We ran PET-OMAD-S+D3(BJ) (machine-learned potential) on MgSrBaH<sub>6</sub> [P3m1] and found that its Hill shear modulus is 37.55 GPa, its Hill Young's modulus E<sub>H</sub> is 88.47 GPa, its highest phonon frequency at q = 0 for the cell used in the calculation is 1297 cm⁻¹, its Ba<sub>2</sub>MgH<sub>6</sub>–Sr<sub>2</sub>MgH<sub>6</sub> mixing energy (P-3m1 endmembers as reference) is 11.04 meV per atom, its ν<sub>VRH</sub> is 0.178 and its isotropic aggregate V<sub>P</sub> is 4.960 km/s.

We ran MACE-MPA-0 (machine-learned potential) on In<sub>4</sub>PAs<sub>3</sub> [R-3m] and found that its Hill shear modulus is 28.06 GPa, its Hill Young's modulus E<sub>H</sub> is 73.75 GPa, its second-order elastic constant C<sub>11</sub> is 102.1 GPa, its second-order elastic constant C<sub>12</sub> is 45.62 GPa, its second-order elastic constant C<sub>13</sub> is 51.58 GPa and its second-order elastic constant C<sub>33</sub> is 92.88 GPa.